First-principles data

Task: estimate the vdW-DF-cx result for the (100) surface of BaAg2SiSe2Te2 [C2] (11.0 Å film) (remark: doubtful: it includes the strain energy of another functional's geometry).
Answer: surface energy 0.37 J/m²

Q: What does DFT-PBEsol give for a slab cut parallel to the (001) plane of TaNb2 (about 10 Å thick, with V for the outermost Nb)?
A: The density of states within about 0.2 eV of the Fermi level is 1.266 states/eV per atom.

Task: estimate the r2SCAN+rVV10 result for the point defect V_Cr[0] in a sheet of Cr2PdTe6 (36-atom cell) (remark: doubtful: the moment doesn't fit the electron count, so bands are partly filled on this k-mesh).
Answer: calculated gap between filled and empty levels 0.000 eV

Q: What does HSE06+D3(BJ) give for HfVSe3Te [Cm]?
A: The net moment is 0.25 μB per atom.